Within r2SCAN, WAl4 (Cm) is found to have an electrons per atom (filled shells, W 5d) of 5.5, a band centre from the Fermi level (filled shells, W 5d) of -2.09 eV, an electrons per atom (filled shells, Al 3p) of 2.1 and a band centre from the Fermi level (filled shells, Al 3p) of -3.85 eV. Within r2SCAN+rVV10, Cs3Hg2SnBr9 (P-3m1) is found to have an electrons per atom (filled shells, Sn 5p) of 1.6, an electrons per atom (filled shells, Br 4p) of 5.6 and a band centre from the Fermi level (filled shells, Br 4p) of -2.79 eV. Within r2SCAN, C14 ScFe2 (P63/mmc) is found to have an electrons per atom (filled shells, Sc 3d) of 2.0, a band centre from the Fermi level (filled shells, Sc 3d) of -1.42 eV, an electrons per atom (filled shells, Fe 3d) of 6.8 and a band centre from the Fermi level (filled shells, Fe 3d) of -2.01 eV. Bi12SiO20 (I23) was studied in r2SCAN, where its electrons per atom (filled shells, Bi 6s) equals 1.7, its band centre from the valence band top (filled shells, Bi 6s) equals -8.16 eV, its electrons per atom (filled shells, Bi 6p) equals 1.4, its band centre from the valence band top (filled shells, Bi 6p) equals -3.26 eV, its electrons per atom (filled shells, Si 3p) equals 0.9 and its band centre from the valence band top (filled shells, Si 3p) equals -3.58 eV. Ba2Cu2Te2S (C2/m) was studied in r2SCAN+rVV10, where its electrons per atom (filled shells, Ba 5p) equals 6.0, its band centre from the valence band top (filled shells, Ba 5p) equals -13.54 eV, its electrons per atom (filled shells, Cu 3d) equals 9.8, its band centre from the valence band top (filled shells, Cu 3d) equals -2.10 eV, its electrons per atom (filled shells, Te 5s) equals 1.8 and its band centre from the valence band top (filled shells, Te 5s) equals -11.13 eV. Within r2SCAN, LaYZnAl (F-43m) is found to have an electrons per atom (filled shells, La 5d) of 2.7, a band centre from the Fermi level (filled shells, La 5d) of -1.79 eV, an electrons per atom (filled shells, La 4f) of 0.2, a band centre from the Fermi level (filled shells, La 4f) of -0.86 eV, an electrons per atom (filled shells, Y 4d) of 2.1 and a band centre from the Fermi level (filled shells, Y 4d) of -1.67 eV. Within r2SCAN, Pd2Cu2As (C2/c) is found to have an electrons per atom (filled shells, Pd 4d) of 9.3, a band centre from the Fermi level (filled shells, Pd 4d) of -3.18 eV, an electrons per atom (filled shells, Cu 3d) of 9.7, a band centre from the Fermi level (filled shells, Cu 3d) of -2.90 eV, an electrons per atom (filled shells, As 4s) of 1.7 and a band centre from the Fermi level (filled shells, As 4s) of -11.91 eV. Pd7SnGe2 (I4/mmm) was studied in r2SCAN, where its electrons per atom (filled shells, Pd 4d) equals 9.3, its band centre from the Fermi level (filled shells, Pd 4d) equals -3.34 eV, its electrons per atom (filled shells, Sn 5s) equals 1.4, its band centre from the Fermi level (filled shells, Sn 5s) equals -8.03 eV, its electrons per atom (filled shells, Sn 5p) equals 2.5 and its band centre from the Fermi level (filled shells, Sn 5p) equals -4.15 eV. Within r2SCAN+rVV10, Rb2U2ZrS6 (C2/m) is found to have an electrons per atom (filled shells, Rb 4p) of 6.0, a band centre from the Fermi level (filled shells, Rb 4p) of -12.33 eV, an electrons per atom (filled shells, U 6d) of 2.2, an electrons per atom (filled shells, U 5f) of 3.0, a band centre from the Fermi level (filled shells, U 5f) of -0.78 eV and an electrons per atom (filled shells, Zr 4d) of 2.6. AlP3O9 (Cc) was studied in r2SCAN, where its electrons per atom (filled shells, Al 3p) equals 0.8, its band centre from the valence band top (filled shells, Al 3p) equals -5.55 eV, its electrons per atom (filled shells, P 3p) equals 1.1, its band centre from the valence band top (filled shells, P 3p) equals -6.06 eV, its electrons per atom (filled shells, O 2p) equals 5.1 and its band centre from the valence band top (filled shells, O 2p) equals -3.10 eV. Within r2SCAN+U+rVV10, Tl2LaMnBr8 (P-1) is found to have an electrons per atom (filled shells, Mn 3d) of 5.1, a band centre from the valence band top (filled shells, Mn 3d) of -4.03 eV, an electrons per atom (filled shells, Br 4p) of 5.4 and a band centre from the valence band top (filled shells, Br 4p) of -1.79 eV. Within r2SCAN+rVV10, BaScMgBi2 (I-4m2) is found to have an electrons per atom (filled shells, Ba 5p) of 6.0, a band centre from the Fermi level (filled shells, Ba 5p) of -14.83 eV, an electrons per atom (filled shells, Sc 3d) of 1.9, a band centre from the Fermi level (filled shells, Sc 3d) of -1.99 eV, an electrons per atom (filled shells, Bi 6s) of 1.8 and a band centre from the Fermi level (filled shells, Bi 6s) of -11.43 eV.